First-principles data

r²SCAN+U gives the (21̄1̄4) surface plane of CoTiWO₆ (P3̄1c) (a half-occupied layer of O termination above O, a half-occupied layer of O and CoTiW) a filled surface-state position with respect to the VB maximum of 0.22 eV and an isotropic surface stress f (tensile positive) of -0.4 N/m.
r2SCAN predicts that the (11-20) surface of Zn3InGaO6 (R3m) (ending in Zn3InGaO6 over Zn3InGaO6) has a filled surface-state position with respect to the VB maximum of 0.16 eV and an isotropic surface stress f (tensile positive) of 0.6 N/m.
r²SCAN+U predicts that the (110) surface plane of MnV₂O₆ (C2/c) (O (out of VO) termination above V (out of VO) and 2 O) has a filled surface-state position with respect to the VB maximum of 0.10 eV and an isotropic surface stress f (tensile positive) of 0.4 N/m.
r2SCAN predicts that the (101̄10) surface plane of BaB₂O₄ (R3̄c) (O termination above BO) has a filled surface-state position with respect to the VB maximum of 0.84 eV and an isotropic surface stress f (tensile positive) of 0.1 N/m.
r2SCAN predicts that the (20-1) surface of NiCr2S4 (C2/m) (ending in S over Cr) has a filled surface-state position with respect to the VB maximum of 0.15 eV and an isotropic surface stress f (tensile positive) of 1.1 N/m.
r²SCAN+rVV10 gives the (011) surface of Rb2C6O4Br2·2H2O (P21/c) (ending in H over Rb) a filled surface-state position with respect to the VB maximum of 0.27 eV, an offset of the empty surface band minimum below the bulk CBM of 0.14 eV and an isotropic surface stress f (tensile positive) of 0.1 N/m.
r²SCAN+U gives the (110) surface of WMo2O6 (P42/mnm) (ending in O over 2 O) a filled surface-state position with respect to the VB maximum of 0.98 eV and an isotropic surface stress f (tensile positive) of 0.1 N/m.
r2SCAN gives the (011̄2) surface plane of BaMg₂(PO₄)₂ (R3̄) (O termination above Mg, O and O) a filled surface-state position with respect to the VB maximum of 0.39 eV, an offset of the empty surface band minimum below the bulk CBM of 1.02 eV and an isotropic surface stress f (tensile positive) of 1.2 N/m.
r2SCAN gives the (101̄1) surface plane of KPO₂NH (R3̄) (O termination above KO) a filled surface-state position with respect to the VB maximum of 0.28 eV, an offset of the empty surface band minimum below the bulk CBM of 0.25 eV and an isotropic surface stress f (tensile positive) of -0.2 N/m.
r2SCAN gives the (010) surface plane of Bi₃NbO₇ (C222₁) (O (out of 4 O) termination above 2 Bi, 3 O (out of 4 O) and 2 O) a filled surface-state position with respect to the VB maximum of 0.19 eV and an isotropic surface stress f (tensile positive) of 0.3 N/m.
r2SCAN gives the (1-10) surface of Sr(AsF6)F (P-1) (ending in F over F and F) a filled surface-state position with respect to the VB maximum of 0.79 eV and an isotropic surface stress f (tensile positive) of 0.1 N/m.
r²SCAN+rVV10 gives the (010) surface plane of C₂H₇GdO₈S (P1̄) (H (out of HO) termination above C (out of CH₂O), H₂O (out of CH₂O), H, C, O (out of HO) and H) a filled surface-state position with respect to the VB maximum of 0.19 eV and an isotropic surface stress f (tensile positive) of 0.5 N/m.
r2SCAN gives the (101) surface of Sr2SiO3Cl2 (I4/m) (ending in Sr over OCl) a filled surface-state position with respect to the VB maximum of 0.70 eV, an offset of the empty surface band minimum below the bulk CBM of 0.63 eV and an isotropic surface stress f (tensile positive) of 0.3 N/m.
r2SCAN predicts that the (010) surface plane of BiMg₂O₂(PO₄) (Cmcm) (2 O termination above P) has a filled surface-state position with respect to the VB maximum of 0.96 eV, an offset of the empty surface band minimum below the bulk CBM of 0.12 eV and an isotropic surface stress f (tensile positive) of -0.2 N/m.
r²SCAN+rVV10 predicts that the (103) surface plane of InAsS₃ (Pnma) (S termination above As, S, 2 S, InS₂ and As) has a filled surface-state position with respect to the VB maximum of 0.19 eV, an offset of the empty surface band minimum below the bulk CBM of 0.48 eV and an isotropic surface stress f (tensile positive) of 0.3 N/m.
r2SCAN gives the (001) surface plane of orthorhombic LaGaO₃ (Pnma) (2 O termination above O) a filled surface-state position with respect to the VB maximum of 0.17 eV, an offset of the empty surface band minimum below the bulk CBM of 1.05 eV and an isotropic surface stress f (tensile positive) of 2.2 N/m.
r²SCAN+U gives the (100) surface of CaFe2O4 (Pnma) (ending in Ca over O) a filled surface-state position with respect to the VB maximum of 0.25 eV, an offset of the empty surface band minimum below the bulk CBM of 0.13 eV and an isotropic surface stress f (tensile positive) of -0.2 N/m.
r2SCAN gives the (010) surface plane of Ca₂MgCrN₄ (Pmn2₁) (Ca₂N₂ termination above MgCr) a filled surface-state position with respect to the VB maximum of 0.18 eV and an isotropic surface stress f (tensile positive) of 0.4 N/m.
r²SCAN+U predicts that the (110) surface plane of Rb₂NaMoF₆ (Fm3̄m) (2 F termination above Rb₂NaMoF₂) has a filled surface-state position with respect to the VB maximum of 0.77 eV, an offset of the empty surface band minimum below the bulk CBM of 0.36 eV and an isotropic surface stress f (tensile positive) of -0.2 N/m.
r2SCAN predicts that the (010) surface plane of K₂PdS₂ (Immm) (S termination above K₂Pd) has a filled surface-state position with respect to the VB maximum of 0.93 eV and an isotropic surface stress f (tensile positive) of -0.4 N/m.
r2SCAN gives the (11-20) surface of CaMg2(SO4)3 (P63/m) (ending in 2 O over 2 O, S and 2 S) a filled surface-state position with respect to the VB maximum of 1.31 eV and an isotropic surface stress f (tensile positive) of 0.0 N/m.
r2SCAN gives the (110) surface plane of Zn₂SiO₄-II (O termination above O and Zn) a filled surface-state position with respect to the VB maximum of 0.78 eV and an isotropic surface stress f (tensile positive) of -1.1 N/m.
r²SCAN+U predicts that the (001) surface plane of Mg₂Co₃O₈ (P1̄) (Mg termination above 4 O) has a filled surface-state position with respect to the VB maximum of 0.26 eV and an isotropic surface stress f (tensile positive) of -3.0 N/m.
r2SCAN gives the (100) surface plane of melilite-type Sr₂ZnGe₂O₇ (a half-occupied layer of ZnO termination above O) a filled surface-state position with respect to the VB maximum of 0.36 eV, an offset of the empty surface band minimum below the bulk CBM of 0.24 eV and an isotropic surface stress f (tensile positive) of 0.0 N/m.